First-principles data

Task: estimate the r2SCAN ΔSCF on r2SCAN+rVV10 geometries result for a surface Zn atom (bonded to 3 O, and to N of the adsorbate; 1.2 Å below the adsorbate-free surface's top heavy atom; one of 2 alike) beside the adsorbed product of the step OH* + NH3 → NH2* + H2O on hydroxylated wurtzite ZnO(0001), with 5.6 bridging OH per nm² (coverage 0.92 per nm²) (remark: the slab has an unscreened polarization field; the slab's own field lowers the top's lines by roughly 0.2 eV against the substrate's; the product may have lower forms).
Answer: Zn 2p3/2 binding energy shift relative to the substrate peak 0.12 eV and initial-state part of BE(Zn 2p3/2) − BE(substrate Zn 2p3/2) 0.09 eV

Task: estimate the r2SCAN ΔSCF on r2SCAN+rVV10 geometries result for a surface Zn atom (bonded to 5 O; 3.2 Å below the adsorbate-free surface's top heavy atom) beside the adsorbed product of the step O-H* + O-AlMeCl* → (O)2AlCl* + CH4 (earlier: AlMe2Cl monomer binds at O-H and loses Me as CH4) on amorphous InGaZnO$_{4}$ surface with OH at an areal density of 6.9 nm⁻² (adsorbate coverage of 0.86 per nm²) (remark: its lab check passed, but had no case like this; one small patch, and a learned potential made the glass; the surface is metastable, as it has a lower form; the product may have lower forms).
Answer: Zn 2p3/2 binding energy shift relative to the substrate peak 0.21 eV, initial-state part of BE(Zn 2p3/2) − BE(substrate Zn 2p3/2) -0.20 eV and Zn 2p3/2 core-level shift from the substrate line (final-state part only) 0.41 eV

Q: What does HSE06 ΔSCF on r2SCAN+rVV10 geometries give for a surface Zn atom (bonded to 3 S, and to O of the adsorbate; 0.3 Å below the adsorbate-free surface's top heavy atom; one of 2 alike) beside intact adsorbed MoO2Cl2 on bare zinc-blende ZnS(110) (adsorbate coverage of 0.82 per nm²) (remark: its lab check passed, but had no case like this)?
A: The Zn 2p3/2 binding energy shift relative to the substrate peak is -0.13 eV.